## Na atom inserted into amorphous Ta36Si14N50, relaxed from the largest voids, mean over sites
PBEsol on r2SCAN geometries results
remark: not checked against measurements; a learned potential made the glass; the glass settled further at some sites; an estimate, as the glass settled further at some sites
dissolution energy relative to bulk Na: -0.20 eV

## reaction Ru(EtCp)(dmpd)* → Ru(CH3C(CH2)CHC(CH2)CH2)(EtCp)* + H* on Ru(10-15) precovered with 5.9 NH per nm², 1.69 nm² cell, dmpd: 2,4-dimethylpentadienyl
rev-vdW-DF2 results
remark: this method missed its lab check on clean surfaces' barriers; the layer rearranges into a higher form than its reference, and a lower one may exist; the barrier may be far too high, as the path may not begin at the reactant's lowest pose; the search may have missed a lower arrangement of the layer
forward activation barrier from the adsorbed reactant: 1.35 eV

## gaseous Co(PF3)2, name: bis(trifluorophosphine)cobalt
binary-encounter-Bethe (BEB) theory on G0W0 levels//ωB97X-D3(BJ) results
remark: not checked against measurements
maximum total ionisation cross section by electron impact: 16.9 Å²
E(σ_max) for electron-impact ionization: 110 eV

## W(C6H6)2 on tetragonal WSi2(112) with Si termination
optB88-vdW//rev-vdW-DF2 results
remark: the same calculation in rev-vdW-DF2 missed its lab check on binding energies
ΔG of adsorption at 200 °C and a pressure of 10 Pa, harmonic adsorbate model: 0.05 eV
ΔG of adsorption at 300 °C and a pressure of 10 Pa, harmonic adsorbate model: 0.32 eV

## rutile MgF2, Mg-site Rh, with the pure elements as reservoirs
r2SCAN with HSE06 band edges results
remark: not checked against measurements
formation energy with the Fermi level at midgap: 7.79 eV
energetically most favorable charge state, Fermi level halfway between VBM and CBM: 0.00 e

## In6 cluster on Pt(111), lowest form found, unreacted with the surface
r2SCAN+rVV10 results
remark: this method missed its lab check; a larger cell may hold a lower, longer shape; the program warned about an electronic state
binding energy per atom relative to isolated adatoms (positive = bound): -0.13 eV
detachment energy of one atom to an isolated adatom: -0.20 eV
average binding energy per atom of the supported cluster, free-atom reference (positive = bound): 4.05 eV
fragmentation energy, N → 4 + 2 atoms, both fragments adsorbed: -0.26 eV
fragmentation energy, N → 3 + 3 atoms, both fragments adsorbed: -0.32 eV

## heavily selenium-doped AlP (F-43m, 1.5×10²¹ dopant atoms/cm³ on 6.25% of the phosphorus sites), periodic array of neutral dopants, at the undoped r2SCAN lattice, no spin-orbit coupling
LAK on r2SCAN geometries results
remark: the same calculation in HSE06 missed its lab check
computed ΔEg on doping (host-like band edges): 0.043 eV

## the aqueous cleavage of the Ti-O bond of Ti(OSiH3)2(OH)-OSiH3 (a cluster model of a silicate of Ti) by H3PO4, 3 further explicit waters, etchant at 1 mol/L, a path on which the metal first binds the new group
PBE0-D3(BJ)/SMD//B3LYP-D4 results
remark: this method missed its lab check; includes the metal's uptake of water; the metal may hold too few waters; forms with a further bridge, which can be much lower, were left out
Gibbs free energy of the reactant complex relative to the separated reactants at 25 °C: 4.0 kJ/mol
ΔG_TS1 relative to the sum of the isolated reactants (Ti–O bond making, T = 25 °C): 24.9 kJ/mol
relative Gibbs energy of intermediate 1 (bond intact, new group other than H2O on the metal center, 25 °C, separated reactants = 0): -21.8 kJ/mol
second-intermediate free energy referenced to the free reactants (bond not yet broken, entering group other than water bonded to the metal, 25 °C): -1.5 kJ/mol
free energy of the product complex with respect to the isolated reactants at 25 °C: 3.9 kJ/mol

## freestanding (101)-oriented ZrO2 thin film 6 cation layers thick, cut from the ferroelectric orthorhombic Pca2_1 phase, polar axis c, with 3 H2O taken up on each face and 1 × (H⁺ taken off on the positive face and H⁺ added on the negative face) per 37 Å² cell
r2SCAN+rVV10 results
remark: not checked against measurements; the bare film is only metastable; sensitive to the arrangement of H
ionisation energy change ΔIE from the bare film (bulk band-edge reference, two-face average): -0.96 eV

## amorphous Ga2O3 with one added water molecule (intact or forming two hydroxyl groups), Fermi level at the conduction band minimum, against water vapour
DFT-HSE06 results
remark: a learned potential made the glass; not checked against measurements, and a related check on crystals missed; without dispersion
spread (standard deviation) of the formation energy across near-void sites, charge state 0, dissociated into two hydroxyls: 0.52 eV
site-to-site standard deviation of the formation energy at void-adjacent sites for the undissociated molecule, q = 0: 0.43 eV

## cubic ZnS, Ni in an interstitial position, in the lowest form on its migration path
DFT-PBEsol results
remark: not checked against measurements
lowest principal elastic dipole moment at charge 0 (positive sign: defect expands the lattice): 2.3 eV
middle principal value of the elastic dipole tensor Pij at q = 0 (positive = expands the crystal): 2.3 eV
P1 in the 0 charge state (elastic dipole principal values ordered P1 ≥ P2 ≥ P3, positive for dilatation of the crystal): 4.7 eV

## amorphous In-Ga-Zn oxide (In:Ga:Zn = 2:1:3), Zn atom (bonded to 5 O; 3.32 Å from the defect) at two interstitial H from a split H2 (charge 0; as one H on metal and a hydroxyl; the metals nearest to either H are Zn at 1.7 Å, Zn at 1.8 Å, Zn at 2.2 Å, In at 2.6 Å and In at 2.8 Å)
LAK on r2SCAN geometries results
remark: such values missed their lab check; a learned potential made the glass
electric quadrupole interaction constant C_Q(⁶⁷Zn): -19.8 MHz

## gaseous Cu(acac)(thf)⁺, cation of: (acetylacetonato)(tetrahydrofuran)copper
ωB97M-V//ωB97X-D3(BJ) results
ground-state multiplicity: 2

## a-InGaZnO4 functionalized with OH at 6.9 groups/nm², Ti atom (in C6H15O3Ti; bonded to 3 O, and to 2 O of the surface) of the adsorbed product of the step O-Ti(OiPr)3* + H2O → O-Ti(OH)(OiPr)2* + iPrOH (earlier: Ti(OiPr)4 binds at O-H and loses OiPr as iPrOH), coverage 0.86 per nm²
r2SCAN on r2SCAN+rVV10 geometries results
remark: one small patch, and a learned potential made the glass; the surface is metastable, as it has a lower form; the product may have lower forms
Ti Bader charge (ground state): 2.26 e
net Bader charge of the core-ionized titanium atom, core-hole charge included: 2.05 e
ΔN_Bader of the adsorbate (core-hole state minus ground state, overestimates charge transfer): 0.55

## hydrolytic cleavage of the Si-O bond in aqueous Si(CH3)(OH)2-OSiH3 (a cluster representing a low-k OSG dielectric), no further explicit waters, etchant at 1 mol/L, associative path
ωB97M-V/C-PCM//B3LYP-D4 results
remark: this method missed its lab check; the change with temperature is unreliable
log10 of the pseudo-first-order Eyring rate constant per bond in s⁻¹ at 80 °C in pure water: -10.5
log10 of the pseudo-first-order Eyring rate constant per bond in s⁻¹ at 160 °C in pure water: -7.1

## uncovered (111) face of iridium, loss peak (mostly the Ir-H stretch of IrH bonded to 9 Ir) in the infrared difference spectrum (after less before, reacting groups only, field normal to the surface, 20 cm-1 line width) of the step C5H5* + H* → CpH (earlier: CpH dissociates at a bond to H), 1.0 nm² cell
r2SCAN+rVV10 results
remark: such values missed their lab check in r2SCAN+rVV10; the product may have lower forms
harm. freq.: 2180 cm^-1

## non-crystalline In-Zn oxide of metal composition In:Zn = 1:2, O atom (neighbours Zn at 1.95 Å (which has 4 O), Zn at 2.03 Å (4 O), In at 2.06 Å (6 O), Zn at 2.26 Å (5 O)), defect-free, quenched sample 7, 1 eV broadening, energy scale calibrated to ZnO's measured peak
LAK with a full core hole on r2SCAN geometries results
remark: such values missed their lab check; a learned potential made the glass
onset energy of the oxygen K-edge NEXAFS spectrum at the 0.25 Mb level: 531.24 eV
O K-edge XAS intensity-weighted average energy (IWAE, 528–548 eV): 538.65 eV
O K-edge XAS peak position (1st of 2 peaks): 532.9 eV
energy of the 2nd of 2 peaks in the O K-edge XANES: 541.9 eV

## elementary step SiH2Cl2* → SiH2Cl* + Cl* on the Si termination of NbSi2(10-12) at 6.5 nm⁻² Br precoverage, 1.53 nm² cell
r2SCAN+rVV10//rev-vdW-DF2 results
remark: not checked against measurements; the surface itself rearranges; an adsorbed state may be short-lived
ΔEr (each adsorbed species calculated separately): 0.55 eV

## non-crystalline Ga-Zn oxide of metal composition Ga:Zn = 2:1, O atom (bonded to 1 Ga and 2 Zn at 1.81 to 2.01 Å), defect-free, quenched sample 4
HSE06 on r2SCAN geometries results
remark: such values missed their lab check; a learned potential made the glass
¹⁷O quadrupole coupling C_Q (eQV_zz/h): 5.59 MHz

## gaseous VBr2, name: vanadium dibromide
G0W0@ωB97X-D3(BJ)//ωB97X-D3(BJ) results
remark: not checked against measurements
binding energy of occupied level 7 counted down from the HOMO, degenerate levels counted once: 12.6 eV
binding energy of occupied level 8 counted down from the HOMO, degenerate levels counted once: 13.1 eV
binding energy of occupied level 9 counted down from the HOMO, degenerate levels counted once: 23.6 eV

## β-Si3N4(0001) (6.0 OH/nm², 6.0 NH/nm²), Cl atom (bonded to Al; accepting an H bond from O; one of 3 alike) of intact adsorbed AlCl3, coverage 0.67 per nm²
r2SCAN ΔSCF on r2SCAN+rVV10 geometries results
remark: not checked against measurements; the surface is metastable, as it has a lower form; a bond of the surface opens
chemical shift ΔEb of the chlorine 2p3/2 binding energy relative to chlorine bonded to aluminum in AlCl3 vapour: -1.75 eV
ΔBE_initial(Cl 2p3/2) vs. Cl bonded to Al in AlCl3(g): -0.70 eV
screening contribution to the Cl 2p3/2 binding energy shift with respect to Cl bound to Al in gaseous AlCl3: -1.05 eV

## non-crystalline Ga-Zn oxide of metal composition Ga:Zn = 1:5, O atom (of a hydroxyl; neighbours Zn at 2.01 Å (which has 4 O), Zn at 2.06 Å (4 O), Zn at 2.10 Å (4 O); H at 0.968 Å; 0.97 Å from the defect) at interstitial H (charge +1; as a hydroxyl; nearest metals Zn at 2.6 Å, Zn at 2.6 Å, Zn at 2.7 Å, Zn at 3.1 Å and Ga at 3.4 Å)
r2SCAN with half a core hole results
remark: such values missed their lab check; a learned potential made the glass; includes a lasting rearrangement of the glass
defect-induced shift of the same atom's O K-edge onset: 2.19 eV
shift in the center of gravity of the O K-edge absorption relative to the same atom without the defect: 1.16 eV

## α-MoO3(010) following HCl adsorption on the bare surface to θ = 10.8 nm⁻², 1.29 nm² cell
r2SCAN+rVV10 results
remark: a rebuilt layer, which a real surface needn't reach; the slab may be too thin
mean QTAIM (Bader) atomic charge of added Cl bonded to 1 Mo: -0.44 e
⟨d(Cl–Mo)⟩ for added Cl bonded to 1 Mo: 2.280 angstrom

## amorphous In-Ga oxide (In:Ga = 2:1), O atom (bonded to 3 In and 1 Ga; 2.38 Å from the defect) at interstitial H (charge -1; as H on metal; nearest metals In at 1.9 Å, In at 2.0 Å, In at 2.3 Å, Ga at 3.2 Å and In at 3.3 Å)
LAK on r2SCAN geometries results
remark: such values missed their lab check; a learned potential made the glass; usually not the lowest form at this charge
¹⁷O quadrupole coupling C_Q (eQV_zz/h): 2.56 MHz